DFT results

1. monoclinic (P21/c) HfO2 with Tm on 12.5% of the cation sites and compensating vacancies on 3.12% of the O sites, stress-free, one quasi-random Hf28Tm4O62 cell: r2SCAN+rVV10 average Z*_Born(Tm) 3.85 e, average Z*_Born(Hf) 5.07 e, average Z*_Born(O) -2.54 e
2. ZrO₂:Tm (18.8 cat%) in the monoclinic P21/c phase with compensating V_O on 4.69% of sites, fully relaxed Zr₂₆Tm₆O₆₁ supercell, one special quasi-random structure: r2SCAN+rVV10 (remark: the monoclinic phase is strongly distorted) average Z*_Born(Tm) 3.86 e, average Z*_Born(Zr) 5.20 e, average Z*_Born(O) -2.60 e
3. monoclinic (P21/c) Hf0.5Zr0.5O2 with Tm on 18.8% of the cation sites and compensating vacancies on 4.69% of the O sites, stress-free, one quasi-random Hf13Zr13Tm6O61 cell: r2SCAN+rVV10 average Z*_Born(Tm) 3.84 e, average Z*_Born(Hf) 5.12 e, average Z*_Born(Zr) 5.10 e, average Z*_Born(O) -2.56 e